Simulation summary

r2SCAN+rVV10 run on Ge(110), with one H on each top Ge atom, etch step (*Ge)(*GeH)2GeF + F2(g) → (*GeH)2GeF2 + *GeF (F2 breaking the Ge-Ge back bond), 1.36 nm² cell finished: r(Ge–F) of the shorter new bond in the product = 1.74 Å, d_FS(Ge-F), longer of two new bonds = 1.81 Å